Calculated properties

At the GGA-PBEsol level, the Cu$_\text{W}$ defect in tungsten in #229 (1-in-32 replacement) shows a lattice constant a of 3.148 Å, a mean distance from the doped site to its 8 nearest neighbours of 2.732 Å and a change in volume per atom of -0.593 %.
According to r²SCAN, the O$_\text{F}$ defect in zinc hexafluorozirconate in #225 (doped with 16.7% oxygen) has a calculated widest gap near the Fermi level of 5.348 eV and a calculated gap between filled and empty levels of 0.000 eV.
At the PW91 level, the neutral v$_\text{Sn}$ defect (next to 3 Ge and 1 Sn) in GeSi$_{2}$Sn$_{3}$ in #156 (supercell size: 24 atoms) shows a calculated gap between filled and empty levels of 0.000 eV.
According to GGA-PBEsol, Be$_{2}$Cd$_{3}$S$_{4}$Te in #119 has a lattice constant a of 3.875 Å, a lattice constant c of 28.77 Å, a density of 4.698 g/cm³, a mean distance to the nearest neighbour of 2.344 Å and a shortest distance between two atoms of 2.194 Å.
According to GGA-PBEsol, the (010) B27 titanium monosilicide surface (film thickness 7.2 Å) has a surface energy of 2.19 J/m2.
At the GGA-PBEsol level, AlIn$_{2}$N$_{5}$Sc$_{2}$ in #44 shows a volume of 11.3 Å³/atom.
At the GGA-PBE level, a 2D sheet of In$_{6}$S$_{5}$Te (remark: doubtful: the cell and its end members may not have kept one structure) shows an energy of mixing from InTe and InS as such sheets of 7.326 meV/atom.
At the GGA-PBE level, the (11-20) surface of InGaS3 in R3c (12.9 Å film) shows a surface energy of 0.03 J/m2.